{"compound": "Pt2PBr", "space_group": "R3m", "system": "two-dimensional (2D) nanosheet, 1 layer", "method": "PBE+rVV10L", "theoretical band gap Eg [eV]": 0.54}
{"compound": "YAl3O6", "space_group": "R3", "system": "neutral V_O (4-fold site), 40-atom cell, from the pure elements", "method": "PBE", "remark": "doubtful: it includes the strain energy of another functional's geometry", "energy of formation [eV]": 6.18}
{"compound": "Cu3InGa2S3Se3", "space_group": "P31m", "method": "PBEsol", "volume [A^3/atom]": 21.0}
{"compound": "SrAg2", "space_group": "Imma", "system": "(110) surface, 10.1 Å film", "method": "PBEsol", "surface formation energy [J m-2]": 0.87}